r2SCAN predicts that FeYC in P4/mmm has a magnetization M of 0.00 μB/atom.

r2SCAN gives In2Ba3S5Cl2 in Amm2 a magnetization M of 0.00 μB/atom.

r2SCAN gives MgTeS3O12 in R3 a magnetization M of 0.00 μB/atom.

r2SCAN gives Pt8YbRb in P6/mmm a magnetization M of 0.00 μB/atom.

r2SCAN gives Rh3Ru2 in P-3m1 a magnetization M of 0.00 μB/atom.

r2SCAN gives LiLuO2 in R-3m a magnetization M of 0.00 μB/atom.

r2SCAN predicts that RbNbO3 in P63/mmc has a magnetization M of 0.00 μB/atom.

r2SCAN+U+rVV10 predicts that MoV2Cl7 in Cc has a magnetization M of 0.00 μB/atom.

r2SCAN predicts that HgCaSb2 in P4/nmm has a magnetization M of 0.00 μB/atom.

r2SCANh predicts that TiLi3CsS4 in R3m has a magnetization M of 0.00 μB/atom.

r2SCAN0 gives ThBeF6 in Fm-3m a magnetization M of 0.00 μB/atom.

r2SCAN predicts that CoLi2Si3 in P-6m2 has a magnetization M of 0.00 μB/atom.

r2SCAN gives Cs4BS2I3 in P-62m a magnetization M of 0.00 μB/atom.

PBE gives RhCoTi6 in Pm-3 a magnetization M of 0.00 μB/atom.

r2SCAN predicts that Ga4CdSb4Te in Imm2 has a magnetization M of 0.00 μB/atom.

r2SCAN gives TiFe2Sr3O9 in P4/mmm (remark: the magnetic order is undecided) a magnetization M of 0.53 μB/atom.

r2SCAN+U+rVV10 predicts that MoCrCl6 in Fdd2 has a magnetization M of 0.75 μB/atom.

PBE predicts that Mn6Na5Sb4As2 in I4/mmm has a magnetization M of 0.00 μB/atom.

PBE gives Mg2BaLi2Si2 in R-3m a magnetization M of 0.00 μB/atom.

r2SCAN gives Ni2Y3Ge4 in C2/m a magnetization M of 0.00 μB/atom.

HSEsol gives aluminum selenide (Al2Se3) in P6_1 a magnetization M of 0.00 μB/atom.

r2SCAN gives Y3BC3 in Cmcm a magnetization M of 0.00 μB/atom.

PBE gives TaCsB2O6 in Pmn2_1 a magnetization M of 0.00 μB/atom.

r2SCAN+U predicts that NiKF6 in R-3m has a magnetization M of 0.12 μB/atom.

r2SCAN+rVV10 gives Sc2CuNaS4 in Cmcm a magnetization M of 0.00 μB/atom.

r2SCAN+rVV10 gives CsSbTeSe in Pm a magnetization M of 0.00 μB/atom.

r2SCAN+U+rVV10 gives CrCoI4 in P2_12_12 a magnetization M of 0.00 μB/atom.

HSEsol predicts that BiTh3Se4I in Pm has a magnetization M of 0.00 μB/atom.

r2SCAN+U+rVV10 gives CsCrVCl6 in P3m1 a magnetization M of 0.00 μB/atom.

r2SCAN gives K4GaCr2F12 in I41md a magnetization M of 0.00 μB/atom.

r2SCAN gives Zr2LuSbO4 in P4/mmm a magnetization M of 0.00 μB/atom.

r2SCAN+rVV10 gives BiLiTe2 in Fd-3m a magnetization M of 0.00 μB/atom.